Formula, Symmetry, Theory, Result
(010)-oriented Cd2P2O7 surface, P-1, r2SCAN+rVV10, surface energy σ 0.78 J m-2
(210)-oriented Nb4Pd5 surface, I4/mmm, r2SCAN meta-GGA, surface energy σ 2.03 J m-2
SrFeTeO6, C2, "PBEsol+U, on the structure from r2SCAN, of the electrons alone, at long wavelengths", birefringence δ 0.668; refractive index (RI) 2.273
In2Ta3Cl9, C2/m, r2SCAN meta-GGA, average volume per atom 26.1 Å^3/atom
GdCrO3, Pnma, r2SCAN+U, formation energy from the elements -3.17 eV atom⁻¹
marcasite-type FeP2, Pnnm, r2SCAN meta-GGA, G-modulus 170 GPa; Young's modulus 392 GPa
α-BiTaO4, -, strained cells' stresses (r2SCAN), longitudinal elastic stiffness given to AMSET 172 GPa
ordered In0.5Al0.5As, R3m, G0W0 with spin-orbit coupling, calculated VBM–CBM gap 1.39 eV